{"formula": "amorphous InGaZnO4", "case": "O atom (bonded to 2 In and 2 Zn; 3.29 Å from the defect) at an O vacancy (charge +2; the missing O was bonded to 1 Ga and 2 Zn; nearest metals Zn at 2.0 Å, Zn at 2.0 Å, Ga at 2.6 Å, Ga at 2.9 Å and In at 3.7 Å)", "xc": "DFT (r2SCAN)", "remark": "not checked against measurements; a learned potential made the glass; includes a lasting rearrangement of the glass; without the cell's charged background, about 0.2 eV higher per unit of positive charge; with the core hole its sign may differ", "initial-state O 1s core-level binding energy shift relative to the O average in the defect-free film [eV]": 0.02, "change in the atom's initial-state O 1s binding energy on introducing the defect [eV]": 0.11}
{"formula": "amorphous In-Ga-Zn-O (In:Ga:Zn = 1:3:6)", "case": "O atom (bonded to 1 In and 2 Zn; to 2 In and 2 Zn without the defect; 3.92 Å from the defect) at interstitial H (charge -1; as a hydroxyl; nearest metals Zn at 2.4 Å, Zn at 2.7 Å, In at 2.7 Å, In at 2.7 Å and In at 2.8 Å)", "xc": "DFT (r2SCAN)", "remark": "not checked against measurements; a learned potential made the glass; metals trap two of the electrons, and in HSE06 such forms are almost never as stable as charge +1; includes a lasting rearrangement of the glass; without the cell's charged background, about 0.2 eV higher per unit of positive charge; with the core hole its sign may differ", "initial-state O 1s core-level binding energy shift relative to the O average in the defect-free film [eV]": -0.68, "change in the atom's initial-state O 1s binding energy on introducing the defect [eV]": -0.98}
{"formula": "amorphous Ga-Zn oxide (Ga:Zn = 1:2)", "case": "O atom (bonded to 2 Ga and 1 Zn; 2.46 Å from the defect) at an O vacancy holding one H (charge -1; as H on metal; the missing O was bonded to 1 Ga and 3 Zn; nearest metals Zn at 1.5 Å, Zn at 1.6 Å, Zn at 1.8 Å, Zn at 2.0 Å and Zn at 3.3 Å)", "xc": "DFT (r2SCAN)", "remark": "not checked against measurements; a learned potential made the glass; metals trap two of the electrons, and in HSE06 such forms are almost never as stable as charge +1; without the cell's charged background, about 0.2 eV higher per unit of positive charge; with the core hole its sign may differ", "initial-state O 1s core-level binding energy shift relative to the O average in the defect-free film [eV]": 0.00, "change in the atom's initial-state O 1s binding energy on introducing the defect [eV]": -0.09}
{"formula": "In-Zn-O in the amorphous phase (In:Zn at. ratio 1:1)", "case": "O atom (bonded to 3 In and 1 Zn; to 2 In and 1 Zn without the defect; 2.98 Å from the defect) at interstitial H (charge -1; as a hydroxyl; nearest metals In at 2.7 Å, In at 2.7 Å, In at 2.9 Å, In at 3.1 Å and Zn at 3.1 Å)", "xc": "DFT (r2SCAN)", "remark": "not checked against measurements; a learned potential made the glass; it may ionize in a larger cell; metals trap two of the electrons, and in HSE06 such forms are almost never as stable as charge +1; includes a lasting rearrangement of the glass; without the cell's charged background, about 0.2 eV higher per unit of positive charge; with the core hole its sign may differ", "initial-state O 1s core-level binding energy shift relative to the O average in the defect-free film [eV]": -0.02, "change in the atom's initial-state O 1s binding energy on introducing the defect [eV]": -0.09}
{"formula": "amorphous In-Ga-Zn-O (In:Ga:Zn = 3:1:1)", "case": "O atom (of a hydroxyl; neighbours Ga at 1.85 Å (which has 4 O), In at 2.10 Å (5 O); H at 0.997 Å; 1.0 Å from the defect) at interstitial H (charge -1; as a hydroxyl; nearest metals Ga at 2.5 Å, In at 2.7 Å, In at 3.0 Å, In at 3.0 Å and In at 3.3 Å)", "xc": "DFT (r2SCAN)", "remark": "not checked against measurements; a learned potential made the glass; it may ionize in a larger cell; metals trap two of the electrons, and in HSE06 such forms are almost never as stable as charge +1; includes a lasting rearrangement of the glass; without the cell's charged background, about 0.2 eV higher per unit of positive charge; with the core hole its sign may differ", "initial-state O 1s core-level binding energy shift relative to the O average in the defect-free film [eV]": 0.84, "change in the atom's initial-state O 1s binding energy on introducing the defect [eV]": 0.26}
{"formula": "In-Ga-O in the amorphous phase (In:Ga at. ratio 3:1)", "case": "O atom (bonded to 4 In; 3.74 Å from the defect) at an O vacancy holding two H (charge 0; as two H on metals; the missing O was bonded to 3 In; nearest metals In at 1.9 Å, In at 2.1 Å, In at 2.1 Å, In at 3.7 Å and In at 3.7 Å)", "xc": "DFT (r2SCAN)", "remark": "not checked against measurements; a learned potential made the glass; with the core hole its sign may differ", "initial-state O 1s core-level binding energy shift relative to the O average in the defect-free film [eV]": 0.02, "change in the atom's initial-state O 1s binding energy on introducing the defect [eV]": -0.09}
{"formula": "amorphous In-Ga-Zn-O (In:Ga:Zn = 2:1:3)", "case": "O atom (bonded to 1 In, 1 Ga and 2 Zn; to 1 Ga and 2 Zn without the defect; 3.41 Å from the defect) at interstitial H (charge +1; as a hydroxyl; nearest metals Zn at 2.3 Å, Zn at 2.4 Å, Ga at 2.5 Å, In at 2.9 Å and In at 2.9 Å)", "xc": "DFT (r2SCAN)", "remark": "not checked against measurements; a learned potential made the glass; without the cell's charged background, about 0.2 eV higher per unit of positive charge; with the core hole its sign may differ", "initial-state O 1s core-level binding energy shift relative to the O average in the defect-free film [eV]": 0.35, "change in the atom's initial-state O 1s binding energy on introducing the defect [eV]": -0.01}
{"formula": "In-Ga-O in the amorphous phase (In:Ga at. ratio 2:1)", "case": "O atom (bonded to 3 In and 1 Ga; 3.33 Å from the defect) at an O vacancy (charge +2; the missing O was bonded to 1 In and 2 Ga; nearest metals Ga at 2.1 Å, In at 2.4 Å, Ga at 2.6 Å, In at 3.3 Å and In at 3.3 Å)", "xc": "DFT (r2SCAN)", "remark": "not checked against measurements; a learned potential made the glass; without the cell's charged background, about 0.2 eV higher per unit of positive charge; with the core hole its sign may differ", "initial-state O 1s core-level binding energy shift relative to the O average in the defect-free film [eV]": 0.27, "change in the atom's initial-state O 1s binding energy on introducing the defect [eV]": 0.14}
{"formula": "amorphous In-Ga-Zn-O (In:Ga:Zn = 2:3:1)", "case": "O atom (bonded to 2 In and 1 Ga; to 3 In and 1 Ga without the defect; 2.19 Å from the defect) at an O vacancy holding one H (charge +1; as H on metal; the missing O was bonded to 1 In and 2 Ga; nearest metals Ga at 2.0 Å, In at 2.0 Å, Ga at 2.4 Å, Ga at 3.5 Å and Zn at 3.5 Å)", "xc": "DFT (r2SCAN)", "remark": "not checked against measurements; a learned potential made the glass; without the cell's charged background, about 0.2 eV higher per unit of positive charge; with the core hole its sign may differ", "initial-state O 1s core-level binding energy shift relative to the O average in the defect-free film [eV]": 0.18, "change in the atom's initial-state O 1s binding energy on introducing the defect [eV]": 0.12}
{"formula": "amorphous In-Ga-Zn-O (In:Ga:Zn = 1:2:1)", "case": "O atom (bonded to 1 In, 2 Ga and 1 Zn; 3.10 Å from the defect) at an O vacancy holding one H (charge +1; as H on metal; the missing O was bonded to 1 In, 2 Ga and 1 Zn; nearest metals Ga at 1.8 Å, In at 2.0 Å, Ga at 2.5 Å, Zn at 2.6 Å and Ga at 3.7 Å)", "xc": "DFT (r2SCAN)", "remark": "not checked against measurements; a learned potential made the glass; without the cell's charged background, about 0.2 eV higher per unit of positive charge; with the core hole its sign may differ", "initial-state O 1s core-level binding energy shift relative to the O average in the defect-free film [eV]": 0.28, "change in the atom's initial-state O 1s binding energy on introducing the defect [eV]": 0.06}
{"formula": "In-Ga-O in the amorphous phase (In:Ga at. ratio 1:2)", "case": "O atom (bonded to 2 In and 1 Ga; 3.72 Å from the defect) at interstitial H (charge +1; as a hydroxyl; nearest metals Ga at 2.5 Å, In at 2.6 Å, In at 2.6 Å, In at 2.9 Å and In at 2.9 Å)", "xc": "DFT (r2SCAN)", "remark": "not checked against measurements; a learned potential made the glass; includes a lasting rearrangement of the glass; without the cell's charged background, about 0.2 eV higher per unit of positive charge; with the core hole its sign may differ", "initial-state O 1s core-level binding energy shift relative to the O average in the defect-free film [eV]": -0.07, "change in the atom's initial-state O 1s binding energy on introducing the defect [eV]": -0.08}
{"formula": "all-amorphous HfO2-on-InGaZnO4 stack", "case": "model's only O atom bonded to two Ga and one Hf in the amorphous InGaZnO4 in a stack", "xc": "PBEsol on HSE06 geometries", "remark": "atoms' shifts narrowly missed their lab check; one small model of the interface", "initial-state XPS shift of the O 1s line relative to its mean position within the amorphous InGaZnO4 [eV]": -0.15}